Calculated properties

Compound; Symmetry; System; Method; Remark; Result
Sc3ZnO (scandium zinc oxide); P6_3/m, #176; C(i)[0], 30 atoms per supercell; r2SCAN meta-GGA; -; largest host-atom relaxation distance 0.253 Å
PdNi2Co3FeMn; P-1, #2; -; GGA-PBEsol; -; magnetic moment 1.46 μB/atom
AlB5P5As; Pm, #6; -; TASK; -; "calculated max. energy gap near EF 0.342 eV; calculated E_gap (HOMO-LUMO) 0.342 eV"
MgCN2 (magnesium cyanamide); I-42d, #122; (110) surface plane, 9.5 Å thick; HSE06 hybrid DFT; -; smallest interatomic separation 1.187 Å
CdKSbCl6; P312, #149; Sb(i)[0], 27 atoms per supercell; r2SCAN meta-GGA; doubtful; calculated max. energy gap near EF 1.616 eV
Pt2PdIn4 intermetallic; R-3m, #166; (10-11) surface plane, 3.6 Å thick; HSE06 hybrid DFT; -; calculated electronic band gap 0.00 eV
YWO4 (yttrium tungsten oxide); C2/c, #15; -; r2SCAN meta-GGA; -; near-Fermi-level density of states (DOS, window half-width ≈ 0.4 eV) 0.431 states/eV per atom
Mg3La2Zn3; R3m; neutral Zn vacancy (site 1 of 3), 32-atom cell, from the pure elements; PET-OMat-S (machine-learned potential); -; E_f 0.83 eV
NiCuSn6; R-3; (11-20) surface, 9.3 Å film; GGA-PBEsol; -; "mean nearest-neighbour distance 2.570 Å; vertical distance between the film's topmost and bottommost nuclei 8.127 Å; smallest interatomic separation 2.472 Å"
Ni2Pd4Ge2Si; Amm2, #38; V(Si)[0], 36-site supercell, all Δμ = 0 relative to the elemental phases; GGA-PBEsol; -; E_f 3.63 eV
AlIn5As2Sb4; Pm, #6; Hf(In) (site 1 of 5), 1 out of 10; SCAN+rVV10; doubtful: the moment doesn't fit the electron count, so bands are partly filled on this k-mesh; "net μ_spin per cell 0.754 μ_B; max. atomic spin moment ms 0.324 μ_B"
Tl2ZnSnS4 (thallium zinc tin sulfide); C2, #5; -; SCAN+rVV10; -; hole effective mass (harmonic mean over directions) 0.718 mₑ